First-principles data

tantalum heminitride (Ta2N) [P-31m, no. 162], aluminum impurity atoms dissolved, Δμi ≤ 0 and vacancy E_f ≥ 0 as the only bounds on the rich limits, no limits from other compounds
functional: RPBE on r²SCAN geometries
remark: the same calculation in r2SCAN missed its lab check
equilibrium activation energy of diffusion by Ta vacancies, from its most stable site (Ta-rich): 5.42 eV
equilibrium activation energy of diffusion by Ta vacancies, from its most stable site (N-rich): 4.25 eV

tantalum disilicide (TaSi2) [P6_222, no. 180], manganese impurity atoms dissolved, Δμi ≤ 0 and vacancy E_f ≥ 0 as the only bounds on the rich limits, no limits from other compounds
functional: RPBE on r²SCAN geometries
remark: the same calculation in r2SCAN missed its lab check; this route is in doubt
equilibrium activation energy of diffusion by Ta vacancies, from its most stable site (Ta-rich): 9.22 eV
equilibrium activation energy of diffusion by Ta vacancies, from its most stable site (Si-rich): 6.90 eV

TaN [P-6m2], dissolved Mo, rich limits set by the pure elements or spontaneous vacancies, ignoring other compounds
functional: PBEsol on r²SCAN geometries
remark: the same calculation in r2SCAN missed its lab check
equilibrium activation energy of diffusion by Ta vacancies, from its most stable site (Ta-rich): 7.22 eV
equilibrium activation energy of diffusion by Ta vacancies, from its most stable site (N-rich): 4.55 eV